Computed values

Within r²SCAN, MnCoIr2 (space group P4/mmm) is found to have a density of 15.80 g/cm³, an energy above competing phases of 80 meV/atom, a cohesive energy of 5.71 eV/atom and a states at Fermi level of 0.75 per eV per atom.
Within r²SCAN, Ta3Ru5 (space group C2/m) (no spin) is found to have a density of 14.28 g/cm³, a cohesive energy of 7.24 eV/atom and a states at Fermi level of 0.518 per eV per atom.
Within PBEsol+DMFT at 600 K with a fixed double counting, Fe2Pd4SeS3 (space group Cm) (double counting: fixed, bands: pbesol, kelvin: 600) is found to have a magnetic ions' share of the states at the poorer edge of the gap by DMFT, taken as 0 if there is no gap or a wide band sets it of 0.00 %.
Within r²SCAN+U, Lu2NiO4 (space group P21/c) is found to have a volume of 12.3 Å³/atom.
Within r²SCAN+rVV10, RuSbTe4 (space group Pm) is found to have a volume of 28.4 Å³/atom.
Be2PN3 (space group Cmc21) was studied in r²SCAN, where its shear modulus equals 195 GPa and its Young's modulus equals 456 GPa.
lanthanum oxyorthosilicate (space group C2/c) (nonmagnetic calculation) was studied in r²SCAN, where its density equals 5.19 g/cm³ and its cohesive energy equals 6.92 eV/atom.
Within r²SCAN, ScMo2N3 (space group P63/mmc) is found to have a density of 7.48 g/cm³, an energy above competing phases of 135 meV/atom, a cohesive energy of 5.89 eV/atom and a states at Fermi level of 0.60 per eV per atom.